{"formula": "orthorhombic ordered Sn0.5Ge0.5O2", "sg": "Cmmm, No. 65", "case": "neutral oxygen monovacancy (V_{O}) (next to 1 Ge and 2 Sn), 24-atom host supercell, chemical potentials taken from the elemental phases", "xc": "AM05", "remark": "doubtful: it includes the strain energy of another functional's geometry", "E_f [eV]": 3.30}
{"formula": "Cu", "sg": "Fm-3m", "case": "neutral Cu vacancy, 27-atom cell, from the pure elements", "xc": "GGA-PBE", "E_f [eV]": 0.97, "experimental value": "Cu (fcc, Fm-3m): vacancy formation energy = 1.27 eV (monovacancy, quenching)"}
{"formula": "rhombohedral CoAg", "sg": "R-3m, No. 166", "case": "(11-20)-oriented surface, d_slab = 8.1 Å", "xc": "GGA-PBE", "computed band gap Eg [eV]": 0.00}
{"formula": "orthorhombic NbMoB4", "sg": "Pmmm, No. 47", "case": "neutral niobium-on-molybdenum antisite defect (Nb_{Mo}), 24-atom supercell", "xc": "GGA-PBEsol", "average nearest-neighbor outward relaxation at the defect site [Å]": 0.007, "largest host-atom relaxation distance [Å]": 0.008}